First-principles data

| compound | symmetry | system | method | remark | electron affinity χ [eV] | observed |
|---|---|---|---|---|---|---|
| fluorite CdF2 (1 1 1) surface | Fm-3m | slab thickness = 19.0 Å | revPBE+D3(BJ) | - | 5.01 | CdF2 (fluorite, Fm-3m): electron affinity = 4 eV (single crystal, photoemission yield) |
| monoclinic BiPTa2O4S4 | Cm | two-dimensional structure, 1-layer-thick film | HSE06 hybrid DFT | doubtful | 3.69 | - |
| rhombohedral MgSiN2 (11-20) surface | R-3m | slab thickness = 4.2 Å | r2SCAN meta-GGA | - | 3.24 | - |
| cubic RbF (0 0 1) surface | Fm-3m | slab thickness = 5.5 Å | DFT (PBE) | - | 0.78 | - |
| tetragonal SnPbO2 | P4/nmm | two-dimensional structure, 3 monolayers | r2SCAN meta-GGA | doubtful | 2.25 | - |
| zinc-blende SiGe | F-43m | (110) surface, 9.8 Å film, hydrogen-capped | HSE06@PBE | - | 3.16 | - |
| orthorhombic TiSiO4 (1 0 0) surface | Cmmm | slab thickness = 6.3 Å | DFT (PBE) | - | 4.64 | - |
| trigonal Al3NPAs (11-20) surface | P3m1 | slab thickness = 5.5 Å | DFT-LDA | - | 4.77 | - |
| Hf3SiO8 | Cmmm | (010) surface, 9.9 Å film | DFT (PBEsol) | - | 4.94 | - |
| rhombohedral ordered CdS0.5Se0.5 (11-20) surface | R3m | slab thickness = 4.3 Å | WC | - | 3.95 | - |
| hexagonal BAs | P-6m2 | two-dimensional structure, 4 monolayers | vdW-DF2 | doubtful | 4.48 | - |
| P | - | Sb_P center in a sheet, 3.12% Sb-doped | HSE06@PBE | doubtful | 4.05 | - |
| monoclinic MgPb3I8 | P2/m | two-dimensional structure, 2 monolayers | PBE+D3 | - | 3.57 | - |
| trigonal Cd2ZnTe3 (11-20) surface | P3m1 | slab thickness = 4.6 Å | DFT-LDA | - | 3.49 | - |
| HfSSe | - | two-dimensional structure | HSE06 hybrid DFT | doubtful | 4.77 | - |
| diamond cubic Si | Fd-3m | (110) surface, 9.6 Å film, hydrogen-capped | vdW-DF-cx | - | 3.74 | - |
| SnSSe | P63mc | sheet, 2 layers | HSE06@PBE | doubtful | 5.38 | - |
| AlGa5Se3S3 | - | Se_Ga^{0} center (next to 1 Al, 2 S and 1 Se) in a sheet, 36-atom host supercell | HSE03 | doubtful | 5.61 | - |
| ordered In0.5Ga0.5S0.5Se0.5 | - | As_S center in a sheet, 1-in-9 replacement | DFT (PBEsol) | - | 5.62 | - |
| ZrO2 | Pca21 | (100) surface, 5.3 Å film | HSE06@PBE | - | 2.85 | ZrO2 (phase not stated): electron affinity = 2.07 eV |
| trigonal ordered Cd0.5Zn0.5S0.5Se0.5 (11-20) surface | P3m1 | slab thickness = 6.0 Å | DFT (PBEsol) | - | 3.88 | - |
| trigonal ordered In0.5Ga0.5Sb (11-20) surface | P3m1 | slab thickness = 8.9 Å | DFT (PBEsol) | - | 3.88 | - |
| alpha-cristobalite SiO2 (0 0 1) surface | P4_12_12 | slab thickness = 5.2 Å | DFT-LDA | - | 4.72 | SiO2 (phase not stated): electron affinity = 0.9 eV |
| SbN | - | sheet | HSE06 hybrid DFT | - | 2.82 | - |